Calculated properties

When Fr₂BaSrF₆ (francium barium strontium fluoride) [Fm3̄m] (+2% isotropic strain within the (111) plane) is calculated with PET-MAD-S 1.6 (machine-learned potential), the energy relative to the unstrained cell is 2.350 meV/atom and the mean in-plane stress, positive in tension is 0.839 GPa.
We ran r2SCAN on Al₅PSb₄ [I4̄] (under biaxial strain of +2.4% in the (001) plane, other dimensions fixed) and found that its energy relative to the unstrained cell is 13.06 meV/atom and its mean in-plane stress, positive in tension is 3.019 GPa.
We ran PBEsol on C (carbon) [Fd3̄m] (-2.4% isotropic strain within the (110) plane) and found that its energy relative to the unstrained cell is 27.56 meV/atom and its mean in-plane stress, positive in tension is -33.03 GPa.
We ran PET-OMat-S (machine-learned potential) on Sr2CaO3 [P-3m1] (-1% biaxial strain in the (0001) plane) and found that its energy relative to the unstrained cell is 1.935 meV/atom and its mean in-plane stress, positive in tension is -1.913 GPa.
When InAl3P2Sb2 [Cm] (+2.25% shear strain between [010] and [001]) is calculated with r2SCAN, the energy relative to the unstrained cell is 1.442 meV/atom and the shear stress is 0.791 GPa.
We ran r²SCAN+rVV10 on GaSb₃Se₄Te₂ [R3m] (+1.6% isotropic strain within the (0001) plane) and found that its energy relative to the unstrained cell is 3.732 meV/atom and its mean in-plane stress, positive in tension is 1.361 GPa.
When Hg₄Se₃Te [R3m] (under biaxial strain of +2.4% in the (112̄0) plane, other dimensions fixed) is calculated with r2SCAN, the energy relative to the unstrained cell is 11.03 meV/atom and the mean in-plane stress, positive in tension is 2.257 GPa.
We ran PBEsol on NaAlSe2 [C2] (-1.2% uniaxial strain along [010]) and found that its energy relative to the unstrained cell is 0.317 meV/atom and its uniaxial stress, positive in tension is -0.232 GPa.
We ran PBEsol on MgSe [R3m] (+1.6% uniaxial strain along [1-100]) and found that its energy relative to the unstrained cell is 0.859 meV/atom and its uniaxial stress, positive in tension is 0.683 GPa.
When Zr₃S₃Se₂Te [Cm] (under biaxial strain of +1.5% in the (001) plane, other dimensions fixed) is calculated with r²SCAN+D3(BJ), the energy relative to the unstrained cell is 4.947 meV/atom and the mean in-plane stress, positive in tension is 2.017 GPa.
We ran r²SCAN+D3(BJ) on Na₂PdH₆ (sodium palladium hydride) [Fm3̄m] (ε_[001] = +3%, uniaxial) and found that its energy relative to the unstrained cell is 1.145 meV/atom and its uniaxial stress, positive in tension is 1.208 GPa.
We ran PBEsol on Zn₃S₂Se [P3m1] (+1.5% isotropic strain within the (0001) plane) and found that its energy relative to the unstrained cell is 3.806 meV/atom and its mean in-plane stress, positive in tension is 2.130 GPa.